Computed values

Crystal; System; Theory; Cu-Cu bond length (min) [Å]; Longest Cu–Cu bond length [Å]; Copper–nitrogen bond distance to the adsorbate [Å]
bare (111)-oriented copper surface; "surface Cu atom (bonded to 9 Cu, and to N of the adsorbate; 0.1 Å above the adsorbate-free surface's top heavy atom) beside intact adsorbed 1,2,4-triazole, surface concentration Γ = 1.14 nm⁻²"; r2SCAN+rVV10; 2.55; 2.59; 2.01